r2SCAN meta-GGA gives Ag2 Fe1 O2 (P$\bar{3}$m1) a ΔH$_{f}$ of -0.9 eV atom⁻¹.